Simulation summary

crystal; symmetry; case; method; calculated minimum direct energy gap [eV]; experiment
wurtzite AlAs; P6_3mc, No. 186; under +4.5% shear between [0001] and [11-20]; GLLB-SC; 2.980; unstrained AlAs (zinc blende, F-43m): smallest direct gap 3.03 eV (300 K)